Computed values

A 2D sheet of BiSb3TeSe5 was studied in PET-OMAD-S (machine-learned potential), where its energy of mixing from BiSb3Te6 and BiSb3Se6 as such sheets equals 20.37 meV/atom. Within r2SCAN, the (001) surface plane of Co (Fm-3m) (13.9 Å thick film) (remark: doubtful: it includes the strain energy of another functional's geometry) is found to have a surface energy of 2.50 J/m². When Co (Fm-3m) is measured, the mean surface energy is 1.95 J/m² (solid at melting point). Within PBEsol, the (110) surface plane of chalcopyrite CuAlTe2 (8.5 Å thick film) is found to have an ionization potential of 5.05 eV. Within PBE, the (100) surface plane of MnP-type PtSi (11.3 Å thick film) is found to have a mean distance to the nearest neighbour of 2.412 Å, a distance between the film's outermost nuclei of 10.32 Å and a shortest distance between two atoms of 2.361 Å.